First-principles data

PBE+D3 run on zinc-blende InSb (F-43m), (110) surface, 7.0 Å film finished: electron affinity = 4.08 eV [experimental value: electron affinity 4.59 eV (single crystal, (110) face, photoelectric threshold minus gap)]
WC run on MgCdZn2Te4 (Cm), (010) surface, 6.7 Å film finished: electron affinity = 3.59 eV
DFT (PBE) run on In2O3 (C2/m), (100) surface, 6.4 Å film finished: electron affinity = 5.43 eV [experimental value: In2O3 (Ia-3): electron affinity 4.3 eV]
DFT-LDA run on scheelite-type PWO (001) surface, 11.6 Å film finished: electron affinity = 4.49 eV
DFT-LDA run on WSSe (R3m), sheet, 4 layers (remark: doubtful) finished: electron affinity = 5.74 eV
HSE06@PBE run on Si₂CN₄ (100) surface (Aea2, orthorhombic), 13.8 Å film finished: electron affinity = 2.35 eV
DFT-LDA run on ScInN2 (P3m1), (11-20) surface, 7.1 Å film finished: electron affinity = 3.30 eV
r2SCAN meta-GGA run on ordered Ba₀.₅Sr₀.₅F₂ (100) surface (P4/nmm, tetragonal), 6.3 Å film finished: electron affinity = 0.47 eV
DFT-LDA run on 3R-MoSSe, atomically thin sheet, 4 layers (remark: doubtful) finished: electron affinity = 5.78 eV
vdW-DF-cx run on P-gold monobromide, atomically thin sheet, 3 layers finished: electron affinity = 3.87 eV
DFT-LDA run on InGaSe2 (P63mc), sheet, 1 layer (remark: doubtful) finished: electron affinity = 4.55 eV
PBE+D3(BJ) run on LiPO2H2 (C2/m), sheet, 2 layers finished: electron affinity = 0.92 eV
r2SCAN+D3(BJ) run on zinc silicon nitride (112̄0) surface (P3m1, trigonal), 7.7 Å film finished: electron affinity = 3.84 eV
DFT (PBE) run on YSc₄N₅ (yttrium scandium nitride) (C2/m, monoclinic), (100)-oriented surface, 9.4 Å film finished: electron affinity = 3.12 eV
DFT (PBEsol) run on diamond-cubic germanium (001) surface (Fd3̄m, cubic), 5.7 Å film, hydrogen-capped finished: electron affinity = 3.27 eV
DFT-LDA run on antifluorite lithium telluride (111) surface, 11.2 Å film finished: electron affinity = 1.76 eV
DFT (PBE) run on zabuyelite (lithium carbonate), (001)-oriented surface, 8.7 Å film finished: electron affinity = 1.01 eV
DFT-LDA run on Ga₂AlP₃ (gallium aluminum phosphide) (Imm2, orthorhombic), (010)-oriented surface, 17.5 Å film finished: electron affinity = 4.59 eV
HSE06 hybrid DFT run on KLaTiO4 (P4/nmm), (100) surface, 5.7 Å film finished: electron affinity = 1.23 eV
rev-vdW-DF2 run on LuGaO₃ (lutetium gallium oxide) (C2/m, monoclinic), (001)-oriented surface, 17.9 Å film finished: electron affinity = 4.93 eV
DFT-LDA run on alpha-PbO (P4/nmm), sheet, 2 layers finished: electron affinity = 2.54 eV
DFT (PBEsol) run on TiCrBr5Cl, sheet finished: electron affinity = 4.92 eV
DFT (PBE) run on ScIn₃Te₄ (scandium indium telluride) (I4̄2m, tetragonal), (100)-oriented surface, 8.3 Å film finished: electron affinity = 4.40 eV
HSE06@PBE run on TaNbO₅ (tantalum niobium oxide) (P2₁/m, monoclinic), (010)-oriented surface, 5.7 Å film finished: electron affinity = 3.16 eV
DFT (PBE) run on HfWO₄ (hafnium tungsten oxide) (P2₁, monoclinic), (100)-oriented surface, 5.0 Å film finished: electron affinity = 4.45 eV
DFT (PBE) run on CaCuP (calcium copper phosphide) (P6₃/mmc, hexagonal), (112̄0)-oriented surface, 8.1 Å film finished: electron affinity = 2.95 eV
PBE+D3(BJ) run on zinc-blende gallium bismuthide (110) surface, 9.1 Å film finished: electron affinity = 3.98 eV
HSE06@PBE run on MoWSTe₃ (Cm, monoclinic), atomically thin sheet, 1 layer (remark: doubtful) finished: electron affinity = 3.63 eV
PBE+D3 run on defect stannite zinc indium selenide (101) surface, 15.3 Å film finished: electron affinity = 4.80 eV
PW91 run on alpha-quartz SiO2 (P3121), (0001) surface, 5.5 Å film finished: electron affinity = 4.47 eV [experimental value: SiO2 (phase not stated): electron affinity 0.9 eV]
HSE06@PBE run on Ge₂N₂O (010) surface (Cmc2₁, orthorhombic), 5.8 Å film finished: electron affinity = 4.59 eV
DFT (PBEsol) run on Ga3As2Sb (P3m1), (11-20) surface, 6.2 Å film finished: electron affinity = 4.78 eV